Nb₂V₃Fe (P6₃/mmc) was studied in DFT (r2SCAN), where its 4d-projected local density of states at the Fermi level per eV per niobium atom equals 0.57, its 3d-projected local density of states at the Fermi level per eV per vanadium atom equals 0.73 and its 3d-projected local density of states at the Fermi level per eV per iron atom equals 0.64.

CuAg₅ (C2/m) was studied in DFT (r2SCAN), where its 3d-projected local density of states at the Fermi level per eV per copper atom equals 0.080 and its 4d-projected local density of states at the Fermi level per eV per silver atom equals 0.038.

Within DFT (r2SCAN), Zr₂TiNiPd₃As₄ (Pm) is found to have a 4d-projected local density of states at the Fermi level per eV per zirconium atom of 0.16, a 3d-projected local density of states at the Fermi level per eV per titanium atom of 0.26, a 3d-projected local density of states at the Fermi level per eV per nickel atom of 0.12, a 4d-projected local density of states at the Fermi level per eV per palladium atom of 0.065, a 4s-projected local density of states at the Fermi level per eV per arsenic atom of 0.003 and a 4p-projected local density of states at the Fermi level per eV per arsenic atom of 0.064.

Hf2TiIn (I4/mmm) was studied in DFT (r2SCAN), where its 5d-projected local density of states at the Fermi level per eV per hafnium atom equals 0.66, its 3d-projected local density of states at the Fermi level per eV per titanium atom equals 0.73, its 5s-projected local density of states at the Fermi level per eV per indium atom equals 0.020 and its 5p-projected local density of states at the Fermi level per eV per indium atom equals 0.36.

Within DFT (r2SCAN), YAu2Cd (Fm-3m) is found to have a 4d-projected local density of states at the Fermi level per eV per yttrium atom of 1.02, a 5d-projected local density of states at the Fermi level per eV per gold atom of 0.069 and a 4d-projected local density of states at the Fermi level per eV per cadmium atom of 0.008.

Ni6Ga3Al (P21/m) was studied in DFT (r2SCAN), where its 3d-projected local density of states at the Fermi level per eV per nickel atom equals 0.70, its 4s-projected local density of states at the Fermi level per eV per gallium atom equals 0.049, its 4p-projected local density of states at the Fermi level per eV per gallium atom equals 0.26 and its 3p-projected local density of states at the Fermi level per eV per aluminum atom equals 0.28.

ZrTa₂Si (Cmcm) was studied in DFT (r2SCAN), where its 4d-projected local density of states at the Fermi level per eV per zirconium atom equals 0.49, its 5d-projected local density of states at the Fermi level per eV per tantalum atom equals 0.74 and its 3p-projected local density of states at the Fermi level per eV per silicon atom equals 0.073.

V₅As₃ (Pnma) was studied in DFT (r2SCAN), where its 3d-projected local density of states at the Fermi level per eV per vanadium atom equals 0.50, its 4s-projected local density of states at the Fermi level per eV per arsenic atom equals 0.005 and its 4p-projected local density of states at the Fermi level per eV per arsenic atom equals 0.061.

Within DFT (r2SCAN), YPdIn₃ (Pnma) is found to have a 4d-projected local density of states at the Fermi level per eV per yttrium atom of 0.77, a 4d-projected local density of states at the Fermi level per eV per palladium atom of 0.16, a 5s-projected local density of states at the Fermi level per eV per indium atom of 0.043 and a 5p-projected local density of states at the Fermi level per eV per indium atom of 0.29.

Within DFT (r2SCAN), ScTi₂Ir₃ (P4/mmm) is found to have a 3d-projected local density of states at the Fermi level per eV per scandium atom of 0.54, a 3d-projected local density of states at the Fermi level per eV per titanium atom of 0.95 and a 5d-projected local density of states at the Fermi level per eV per iridium atom of 0.32.

Within DFT (r2SCAN), La₄Sn₂Sb (I4̄2d) is found to have a 5d-projected local density of states at the Fermi level per eV per lanthanum atom of 1.22, a 4f-projected local density of states at the Fermi level per eV per lanthanum atom of 0.088, a 5s-projected local density of states at the Fermi level per eV per tin atom of 0.009, a 5p-projected local density of states at the Fermi level per eV per tin atom of 0.13, a 5s-projected local density of states at the Fermi level per eV per antimony atom of 0.009 and a 5p-projected local density of states at the Fermi level per eV per antimony atom of 0.081.

Within DFT (r2SCAN), Mg₂FeRh₄Sn (P4/mmm) is found to have a 3d-projected local density of states at the Fermi level per eV per iron atom of 0.38, a 4d-projected local density of states at the Fermi level per eV per rhodium atom of 0.19, a 5s-projected local density of states at the Fermi level per eV per tin atom of 0.037 and a 5p-projected local density of states at the Fermi level per eV per tin atom of 0.14.

W₇Cr (R3̄m) was studied in DFT (r2SCAN), where its 5d-projected local density of states at the Fermi level per eV per tungsten atom equals 0.32 and its 3d-projected local density of states at the Fermi level per eV per chromium atom equals 0.72.

Hf3Ge (I-4) was studied in DFT (r2SCAN), where its 5d-projected local density of states at the Fermi level per eV per hafnium atom equals 0.89, its 4s-projected local density of states at the Fermi level per eV per germanium atom equals 0.018 and its 4p-projected local density of states at the Fermi level per eV per germanium atom equals 0.15.

Within DFT (r2SCAN), Ti8In (I4/mmm) is found to have a 3d-projected local density of states at the Fermi level per eV per titanium atom of 0.88, a 5s-projected local density of states at the Fermi level per eV per indium atom of 0.033 and a 5p-projected local density of states at the Fermi level per eV per indium atom of 0.25.

TaV₂AuN (P4/mmm) was studied in DFT (r2SCAN), where its 5d-projected local density of states at the Fermi level per eV per tantalum atom equals 0.65, its 3d-projected local density of states at the Fermi level per eV per vanadium atom equals 0.79, its 5d-projected local density of states at the Fermi level per eV per gold atom equals 0.14 and its 2p-projected local density of states at the Fermi level per eV per nitrogen atom equals 0.089.